DFT results

Mo3TiSe4Te4 in No. 6, +2.4% biaxial strain in the (001) plane, other dimensions held; rev-vdW-DF2 (remark: doubtful); strain energy per atom: 12.24 meV per atom
InAgAsCl in No. 156, +2% biaxial strain in the (0001) plane, other dimensions held; r2SCAN+rVV10; strain energy per atom: 6.970 meV per atom; mean biaxial stress (tension positive): 2.032 GPa
WNb3O8 in No. 65, -0.75% biaxial strain in the (100) plane; CHGNet 0.3.0 (machine-learned potential) (remark: doubtful: it relaxed to a cell whose proportions differ from the given one's by over 8%); strain energy per atom: 1.381 meV per atom; mean biaxial stress (tension positive): -2.527 GPa
elpasolite InNaCs2Cl6, +1.6% biaxial strain in the (001) plane, other dimensions held; optB88-vdW; strain energy per atom: 2.695 meV per atom; mean biaxial stress (tension positive): 0.862 GPa
CdSn4S5 in I4/mmm, -0.75% biaxial strain in the (001) plane; MACE-MPA-0 (machine-learned potential); strain energy per atom: 0.854 meV per atom; mean biaxial stress (tension positive): -0.713 GPa
kesterite Cu2ZnSnSe4 in I-4, -2.25% uniaxial strain along [001]; PET-OMAD-S (machine-learned potential); strain energy per atom: 1.321 meV per atom; σ (uniaxial, tension positive): -0.806 GPa
SnCdCu2O4 in No. 12, -2% biaxial strain in the (001) plane; PBEsol; strain energy per atom: 8.437 meV per atom; mean biaxial stress (tension positive): -4.490 GPa
Co2PdNi2 in R-3m, +2% biaxial strain in the (0001) plane; SevenNet-l3i5 (machine-learned potential); strain energy per atom: 10.53 meV per atom; mean biaxial stress (tension positive): 6.747 GPa
Pb2SSe in R-3m, -0.75% biaxial strain in the (0001) plane; PBE; strain energy per atom: 0.791 meV per atom; mean biaxial stress (tension positive): -0.570 GPa
Pb3SnO4 in No. 107, +2.4% biaxial strain in the (001) plane, other dimensions held; rev-vdW-DF2; strain energy per atom: 8.555 meV per atom; mean biaxial stress (tension positive): 3.010 GPa
α-cristobalite GeO2 in P41212, -0.8% biaxial strain in the (110) plane; PBE+D3(BJ); strain energy per atom: 0.342 meV per atom; mean biaxial stress (tension positive): -0.382 GPa
PtSSe in C2/m, +4.5% biaxial strain in the (010) plane; optB88-vdW; strain energy per atom: 25.62 meV per atom; mean biaxial stress (tension positive): 4.133 GPa
β′-MoO3, -1% biaxial strain in the (001) plane; MACE-MPA-0 (machine-learned potential) (remark: doubtful); strain energy per atom: 0.587 meV per atom; mean biaxial stress (tension positive): -0.653 GPa
t-Te, -1.6% uniaxial strain along [1-100]; SevenNet-l3i5 (machine-learned potential); strain energy per atom: 0.200 meV per atom; σ (uniaxial, tension positive): -0.113 GPa
Al3CuCoRu in No. 38, -1.2% uniaxial strain along [100]; CHGNet 0.3.0 (machine-learned potential); strain energy per atom: 0.549 meV per atom; σ (uniaxial, tension positive): -1.093 GPa
chalcopyrite GaCuSe2, +2% uniaxial strain along [110]; PBEsol; strain energy per atom: 2.148 meV per atom; σ (uniaxial, tension positive): 1.634 GPa